Calculated properties

[DFT (r2SCAN)] Mg5CdSe6 [Cm]: formation energy per atom = -1.35 eV/atom
[hybrid DFT (HSE06)] Pb3HgS2Se2 [Pmm2, #25]: formation energy per atom = -0.43 eV/atom
[DFT (LDA)] NaLiTa2S4 [P-3m1]: formation energy per atom = -1.43 eV/atom
[DFT-PBEsol] CaGeSi [Imma, #74]: formation energy per atom = -0.35 eV/atom
[hybrid DFT (HSE06)] RhIrSrB2 [I-4m2, #119]: formation energy per atom = -0.67 eV/atom
[rev-vdW-DF2] SnHfTe3S [P-1, #2] (remark: doubtful: it includes the strain energy of another functional's geometry): formation energy per atom = -0.65 eV/atom
[mBEEF] NiRhIrHf [Pmmm, #47]: formation energy per atom = -0.74 eV/atom
[revTPSS] La3As2S [P-3m1, #164]: formation energy per atom = -1.84 eV/atom
[DFT (r2SCAN)] KSc2NbO6 [C2/m]: formation energy per atom = -3.17 eV/atom
[LAK] ordered In0.2Al0.8Sb [I-4, #82]: formation energy per atom = -0.26 eV/atom
[vdW-DF-cx] AlAsO4 [Cmmm, #65] (remark: doubtful: it includes the strain energy of another functional's geometry): formation energy per atom = -1.97 eV/atom; vs experiment: AlAsO4 (P3121): formation enthalpy -1431.1 kJ/mol (298.15 K)
[MACE-MPA-0 (machine-learned potential)] Co2Ni2GePb [P4mm, #99]: formation energy per atom = 0.18 eV/atom
[hybrid DFT (HSE06)] Al2TiW5 [P-4m2, #115]: formation energy per atom = -0.12 eV/atom
[r2SCAN+D3(BJ)] ordered AgCl0.75Br0.25 [I-42m, #121]: formation energy per atom = -0.56 eV/atom
[r2SCAN+D3(BJ)] NbOI2 [C2/m]: formation energy per atom = -1.63 eV/atom
[optB88-vdW] Pd2In5Sr [Immm, #71] (remark: doubtful: it includes the strain energy of another functional's geometry): formation energy per atom = -0.45 eV/atom
[r2SCAN+rVV10] chalcopyrite MgSiSb2: formation energy per atom = -0.09 eV/atom
[DFT (r2SCAN)] Sn2WZrSe6S2 [C2/m, #12]: formation energy per atom = -0.66 eV/atom
[PET-MAD-S 1.6 (machine-learned potential)] HfCs2Br6 [R-3m, #166]: formation energy per atom = -2.05 eV/atom; vs experiment: HfCs2Br6 (Fm-3m): formation enthalpy -1793 kJ/mol, or -2.065 eV/atom (298 K)
[SevenNet-0 (machine-learned potential)] ordered In0.75Ga0.25Te [Cmcm, #63]: formation energy per atom = -0.32 eV/atom
[DFT (r2SCAN)] In2BP3 [Imm2, #44]: formation energy per atom = -0.17 eV/atom
[SevenNet-0 (machine-learned potential)] AuRbICl [R3m, #160]: formation energy per atom = -1.07 eV/atom
[vdW-DF-cx] CoFeTiSi [F-43m, #216]: formation energy per atom = -0.73 eV/atom
[hybrid DFT (HSE06)] Al5CoNbTi [P4/mmm, #123] (remark: doubtful: it includes the strain energy of another functional's geometry): formation energy per atom = -0.23 eV/atom